Simulation summary

| formula | space group | system | functional | remark | magnetic moment [μ_B/atom] |
|---|---|---|---|---|---|
| CrZnO2 | R-3m | - | GGA-PBEsol | - | 0.6 |
| tetragonal RaCrS2 | P4/nmm | +4.5% equibiaxial strain in (001) | TASK | - | 1.0 |
| cubic ordered Hf0.25Zr0.75CoPdIn | P-43m | fixed HfZr3Co4Ni4In4 cell | mBEEF | - | 0.4 |
| tetragonal FeCoPd6 | P4/mmm | pressure: 5 GPa | r²SCAN | - | 1.0 |
| monoclinic OsHBr2Cl4 | C2/m | (100) in-plane biaxial strain of -3%, no out-of-plane cell relaxation | LDA | - | 0.4 |
| Sc2Mn4SiGeC2 | Amm2 | - | r²SCAN | - | 0.7 |
| tetragonal UPt2Ge2 | P4/nmm | - | LDA | - | 0.4 |
| tetragonal Fe7Ru3PdNi3 | P4mm | - | r²SCAN | doubtful | 1.5 |
| orthorhombic MnSn2TaO8 | Immm | - | HSE12 | - | 0.3 |
| tetragonal Au4MnS4 | I-42m | - | r2SCAN+rVV10 | - | 0.4 |
| rutile vanadium dioxide | - | uniaxial ε_[110] = +1.5%, ε_⊥ = 0 | r²SCAN | - | 0.3 |
| orthorhombic MgPt4Ni2Pd2 | Imm2 | - | HSE | - | 0.4 |